Calculated properties

non-crystalline In-Zn oxide of metal composition In:Zn = 1:1, Zn atom (bonded to 3 O; to 4 O without the defect; 2.45 Å from the defect) at interstitial H (charge +1; as a hydroxyl; nearest metals Zn at 2.5 Å, In at 2.6 Å, In at 2.6 Å, In at 2.7 Å and In at 3.1 Å) by HSE06 on r2SCAN geometries (remark: such values missed their lab check; a learned potential made the glass; includes a lasting rearrangement of the glass) => ⁶⁷Zn NQCC (C_Q) 58.1 MHz
amorphous In-Zn oxide (In:Zn = 2:1), Zn atom (bonded to 5 O; 3.82 Å from the defect) at an O vacancy (charge 0; the missing O was bonded to 3 In and 1 Zn; nearest metals Zn at 1.8 Å, In at 1.8 Å, In at 2.5 Å, In at 2.7 Å and Zn at 3.8 Å) by r2SCAN (remark: not checked against measurements; a learned potential made the glass; with the core hole its sign may differ) => initial-state Zn 1s core-level binding energy shift relative to the Zn average in the defect-free film -0.20 eV, initial-state Zn 1s core-level binding energy shift relative to the same atom in the defect-free structure -0.03 eV